Calculated properties

Crystal	Space group	System	Functional	Remark	Result
reaction Rh(acac)(CO)2(g) + 3/2 CH3OH(g) → Rh(s) + 3/2 HCHO(g) + 3/2 C2H2(g) + 4 CO(g) + 7/2 H2(g)	-	acac: acetylacetonate	ωB97M-V with measured sublimation enthalpies	this method missed its lab check	reaction enthalpy at 298 K 7.04 eV
amorphous phase of InGaZnO4 (270 K/ps quench)	-	O atom (bonded to 2 In and 2 Zn at 1.92 to 2.21 Å), sample 3, generated by quenching, no defect introduced	LAK on r²SCAN geometries	such values missed their lab check; a learned potential made the glass	¹⁷O C_Q 3.39 MHz
amorphous In-Zn oxide (In:Zn = 2:1)	-	Zn atom (bonded to 4 O; 2.18 Å from the defect) at interstitial H (charge -1; as a hydroxyl; nearest metals Zn at 2.2 Å, In at 2.6 Å, Zn at 2.9 Å, In at 3.1 Å and In at 3.1 Å)	r2SCAN	such values missed their lab check; a learned potential made the glass; the structure isn't a minimum in HSE06; it may ionize in a larger cell; metals trap two of the electrons, and in HSE06 such forms are almost never as stable as charge +1; includes a lasting rearrangement of the glass	⁶⁷Zn quadrupolar coupling constant C_Q 31.1 MHz; EFG tensor asymmetry 0.54
oxygen-vacancy–fluorine complex near the interface of an amorphous HfO2 film on amorphous InGaZnO4	-	a-InGaZnO4 side of interface 1, d = 1.0 Å	TASK	one site in one model; one charge is only metastable; the glass itself may hold the carrier; includes a wider rearrangement of the stack; the same calculation in HSE06 missed its lab check	Fermi level above the amorphous InGaZnO4 VBM at which charge states +1 and -1 have equal formation energy 3.01 eV
elementary step BH3* → BH2* + H* on F-covered Ru(0001) with 11.8 preadsorbed F atoms per nm²	-	cell cross-section 1.02 nm^2	harmonic transition-state theory on optB88-vdW//rev-vdW-DF2	the same calculation in rev-vdW-DF2 missed its lab check on clean surfaces' barriers; the barrier may be too high, as the path starts above the reactants' lowest state; any barrier to entering the layer is left out	log10(s_r) at 300 °C, with s_r the reactive sticking coefficient without blocking by the layer -2.6
rutile TiO2 with 2 Ti replaced by Ga and 1 by Mo in a supercell of 8 formula units	-	stress-free orthorhombic cell (Imm2), most stable ordering examined, axes of the rutile prototype with a ≤ b, constant-strain values for one domain at 0 K	r²SCAN+rVV10 with PBEsol's Born charges and ε∞	this method missed its lab check; the cell is polar, so this may be a frozen ferroelectric's response; undoped rutile TiO2 comes out much too soft	average static dielectric constant 73.7; total (electronic + ionic) dielectric constant along a 81.7; b-axis static k value 81.7; static permittivity parallel to the c axis 57.7
amorphous In-Ga-Zn oxide (In:Ga:Zn = 5:1:3)	-	In atom (neighbours O at 2.11, 2.12, 2.13, 2.15 and 2.29 Å; nearest metal In at 3.18 Å), defect-free, quenched sample 4	LAK ΔSCF on r²SCAN geometries	not checked against measurements; a learned potential made the glass	In 3d core-level binding energy shift relative to the In average in the defect-free film 0.41 eV
amorphous gallium zinc oxide with an atomic Ga:Zn ratio of 1:2	-	O atom (bonded to 1 Ga and 3 Zn; 3.25 Å from the defect) at an O vacancy (charge +2; the missing O was bonded to 4 Zn; nearest metals Zn at 2.1 Å, Zn at 2.4 Å, Zn at 2.5 Å, Zn at 2.9 Å and Ga at 3.0 Å)	LAK on r²SCAN geometries	such values missed their lab check; a learned potential made the glass; includes a lasting rearrangement of the glass	¹⁷O C_Q 2.93 MHz
InAs (F-43m) with S on 6.25% of the As sites (1.1×10²¹ cm⁻³)	-	periodic array of neutral dopants, at the undoped r2SCAN+rVV10 lattice, no spin-orbit coupling	r2SCAN	not checked against measurements	energy shift of the top of the valence band on doping, with the cores of the host atoms lined up -0.133 eV; spectral weight retained by the valence band edge 95 %; S contribution to the valence band maximum 2.3 %; doping-induced conduction band edge shift (aligned at the host cores) -0.180 eV; Bloch spectral weight of the CB edge 98 %; S contribution to the conduction band minimum 2.5 %
LuNi2Al3	P6/mmm	after r2SCAN structural relaxation	PBEsol	-	Sharvin conductance per unit area through the (0001) plane 0.500 ×10¹⁵ S/m²; Sharvin conductance per unit area through the (10-10) plane 0.428 ×10¹⁵ S/m²; Sharvin conductance per unit area through the (11-20) plane 0.426 ×10¹⁵ S/m²; Sharvin conductance per unit area through the (10-11) plane 0.513 ×10¹⁵ S/m²
one W atom on free-standing pristine monolayer 1H-TaS2	-	-	RPBE on rev-vdW-DF2 geometries	the same calculation in r2SCAN+rVV10 missed its lab check	binding energy at the most stable site, relative to the free atom (positive = bound) 5.68 eV; energy at the top of the pass-through barrier, relative to the atom far from the sheet -3.25 eV
bare (100) face of TiN	-	reaction [C4H9O3P]H* + MoF6 → [C4H9O3P]MoF5* + HF at a full inhibitor layer of butylphosphonic acid (bound by BuPO3H2 → PC4H10O3* + ½ H2; 5.6 per nm²), simulation cell cross-section 1.78 nm²	rev-vdW-DF2//r²SCAN+rVV10	not checked against measurements; from a constrained structure, not a true saddle; its electronic state is in doubt	E_TS relative to the separated reactants 3.57 eV
interstitial Mg in amorphous Al2SiO5	-	defect charge +2, E_F at mid-gap, mean over cells (lowest-energy site in each)	DD-PBE0 on r²SCAN geometries	not checked against measurements; a learned potential made the glass	E_sol vs. isolated Mg atom -4.63 eV
bare W(110)	-	tetrakis(dimethylamido)hafnium adsorbed on a full inhibitor layer of butanethiol (bound by BuSH → C4H9* + S* + ½ H2; 2.7 per nm²), less one molecule per cell,, 1.48 nm² cell	r²SCAN+rVV10	not checked against measurements; the inhibitors move aside, over an unknown barrier	energy of molecular adsorption, with negative values meaning bound -1.16 eV
gaseous BMe2Br⁺	-	doublet, cation of: bromodimethylborane	ωB97X-D3(BJ)	-	min. B-C distance (centre to ligand) 1.527 Å; maximum centre-to-ligand B–C distance 1.624 Å; B–Br separation 1.902 Å; smallest Br–B–C valence angle 100 °; largest Br–B–C bond angle 130 °; θ(C–B–C) 130 °
the reaction SiC* → C* + Si* on Si-terminated CoSi2(111)	-	-	harmonic transition-state theory on r²SCAN+rVV10//rev-vdW-DF2	the same calculation in rev-vdW-DF2 missed its lab check on barriers	200 °C forward rate constant, log10(k/s⁻¹) 0.6; 300 °C forward rate constant, log10(k/s⁻¹) 2.7; 400 °C forward rate constant, log10(k/s⁻¹) 4.2
monoclinic hafnium dioxide	-	ruthenium substitutional on hafnium, total spin moment of 0 μB in the -2 charge state and 1 μB in the -3 charge state	DD-r²SCAN	a lower electronic state was found; one charge is never the lowest (negative U); one vibration describes it poorly; such values missed their lab check	S_HR in charge state -2, from the geometry of charge state -3 96; effective vibrational energy ħΩ of the charge -2 state along the -2/-3 configuration coordinate 27 meV; effective vibrational energy ħΩ of the charge -3 state along the -2/-3 configuration coordinate 21 meV
bare (110) face of NiAl	-	surface Ni atom (bonded to 6 Al and 4 Ni, and to O of the adsorbate; 0.1 Å below the adsorbate-free surface's top heavy atom) beside adsorbed atomic O, areal coverage of 1.08 per square nanometer	r²SCAN+rVV10	-	shortest Ni–Al bond length 2.41 Å; max. Ni-Al bond distance 2.62 Å; shortest Ni-Ni bond distance 2.68 Å; maximum bond distance r_max(Ni–Ni) 2.96 Å; distance from surface Ni to the bonded O atom of the adsorbate 1.96 Å
untwisted (0°) InSe bilayer with AbbA BccB interlayer registry	-	sites labeled bottom to top, uppercase for anions and lowercase for cations	rev-vdW-DF2 with spin-orbit coupling	not checked against measurements	highest valence-band energy minus the top-side vacuum energy, at 0.19 of the way from the Γ point to the K point -5.820 eV; share of the VBM partial charge density in layer 1 from the bottom 50 %; share of the VBM partial charge density in layer 2 from the bottom 50 %; Γ-valley conduction band edge E_c relative to the vacuum level on the upper side -4.885 eV; layer 1 contribution to the CBM (layers counted from the bottom) 48 %; layer 2 contribution to the CBM (layers counted from the bottom) 52 %
perovskite (BaTiO3)_8 cell with Ti occupying 1 of the Ba positions and 1 more left vacant	-	configuration: lowest-energy found, stress: none, space group: Pm, axes: pseudocubic (a ≤ b ≤ c)	LDA	not checked against measurements; includes local shifts around the defects	avg. Ti polar shift ∥ a 0.000 Å; average polar displacement of Ti along b 0.062 Å; mean Ti polar displacement along the c axis 0.382 Å
e + Al(CF3)2 → CF3 + Al(CF3)+ + 2e (dissociative ionization, gas phase)	-	-	B2GP-PLYP-D3(BJ)//ωB97X-D3(BJ)	not checked against measurements	reaction threshold energy from thermochemistry at 0 K 10.21 eV
amorphous SiO2 surface bearing 4.1 OH groups per nm²	-	MoOF4 adsorbed on a full inhibitor layer of bis(dimethylamino)dimethylsilane (bound by SiMe2(NMe2)2 + H* → SiC4H12N* + C2H7N; 2.1 per nm²), 10 Pa gas pressure, 1.45 nm² cell	transition-state theory on optB88-vdW//r²SCAN+rVV10	not checked against measurements; one patch of a glass that a learned potential made; the slab has a lower form; with estimated vibrations	log10(equilibrium coverage) of the molecularly adsorbed species at 400 °C, as a fraction of sites and with reactions neglected -6.1
gas-phase dissociative ionization e⁻ + SiEt2 → SiEt + C2H5⁺ + 2 e⁻	-	-	ωB97M-V//ωB97X-D3(BJ)	not checked against measurements	reaction threshold energy from thermochemistry at 0 K 11.03 eV
HZO	Pc	complex of a carbon substitutional on oxygen and a strontium substitutional on hafnium, polar orthorhombic phase, Hf and Zr in alternate (001) planes, charge +4, at a 3-fold site of O, C1 symmetry, local vibrational mode: the 4th highest of 5	r2SCAN	the structure changed as it relaxed	fraction of the mode's kinetic energy localized on the defect's C atom 0.71; modal KE fraction (O neighbour, 1.29 Å from defect C) 0.12; modal KE fraction (O neighbour, 1.27 Å from defect C) 0.09; modal KE fraction (O neighbour, 1.28 Å from defect C) 0.07
(2×1) Si(100) with one hydrogen atom chemisorbed on each atom of the surface dimers	-	etch step (*Si)2(*SiH)Si(CH3) + HF(g) → (*Si)2SiF(CH3) + *SiH2 (HF breaking the Si-Si dimer bond), supercell cross-section 1.18 nm²	r²SCAN+rVV10	-	Si-F distance at the transition state (a bond that the reaction forms) 2.08 Å; Si-H distance at the transition state (a bond that the reaction forms) 1.86 Å; fluorine–hydrogen separation in the transition state for the bond that breaks 1.11 Å; scissile Si–Si bond length in the transition-state geometry 3.10 Å; lower bound on the imaginary frequency of the transition state 627 1/cm
otherwise hydrogen-covered InN(0001) surface	-	reaction Al(CH3)3(g) + NH2* → NH(Al(CH3)2)* + CH4(g) (exchange with a surface group; the two bonds swap partners) at a surface In atom, 3/4 ML H, with an H-terminated In neighbour, 1.30 nm² supercell	rev-vdW-DF2//r²SCAN+rVV10	not checked against measurements; other bonds change too; the surface rearranged as it relaxed	energy of the separated products relative to the separated reactants -1.11 eV; reaction energy ΔE, separated reactants → adsorbed products (before desorption) -1.20 eV; energy of desorption of the gaseous product 0.09 eV
atomic F on Co(0001)-(1×1)-H (H in fcc hollows)	-	coverage 1.19 per nm², reacted: HF (with H from the surface, unbound)	vdW-DF2	not checked against measurements; other products may be lower	reactive chemisorption energy, gas-phase reference (negative = exothermic) -3.49 eV
α-aluminium oxide	R-3c	arsenic substitutional on aluminum, charge -3, spin 1/2, about C1 symmetry, nucleus: O with 3 Al at 1.77 to 1.91 Å and 1 As at 2.01 Å, 2.01 Å from the atom with the most spin	r²SCAN on HSE06 geometries	this charge is never the stable one; in a test radical the isotropic part was over 25% off the all-electron value	isotropic part of the ¹⁷O hyperfine tensor -30.4 MHz; oxygen-17 anisotropic hyperfine constant b, defined by A∥ = a + 2b -8.15 MHz
rocksalt magnesia	-	complex of a boron substitutional on magnesium and a titanium substitutional on magnesium, +2 charge state, slightly distorted from Cs to C1 symmetry	RPBE at r²SCAN's lattice	-	average distance between the defect B atom and 3 neighboring O atoms 1.416 Å
solution-phase reaction HCl + Si(NH2)4 → NH3 + SiCl(NH2)3 (solvent: water)	-	1 M undissociated species in pure water, implicit solvent only	DLPNO-CCSD(T)/CBS//B3LYP-D4 plus ωB97M-V/SMD solvation	checked against only a few measurements	ΔG_rxn at 25 °C -54.5 kJ/mol
amorphous In-Ga-Zn-O (In:Ga:Zn = 1:4:1)	-	Ga atom (neighbours O at 1.81, 1.81 and 1.90 Å; H at 1.59 Å; nearest metal Zn at 3.11 Å; 1.59 Å from the defect) at an O vacancy holding one H (charge +1; as H on metal; the missing O was bonded to 3 Ga; nearest metals Ga at 1.8 Å, Ga at 2.0 Å, Ga at 2.1 Å, Ga at 2.8 Å and Ga at 3.4 Å)	HSE06 ΔSCF on r²SCAN geometries	not checked against measurements; a learned potential made the glass; without the cell's charged background, about 0.2 eV higher per unit of positive charge	Ga 2p core-level binding energy shift relative to the Ga average in the defect-free film -0.34 eV
reaction Mo(N(CH3)2)2* → Mo(N(CH3)2)* + N(CH3)2* on Si-terminated hexagonal MoSi2(10-11)	-	-	rev-vdW-DF2	this method puts whole depositions too far uphill	reaction energy with each species adsorbed separately -0.24 eV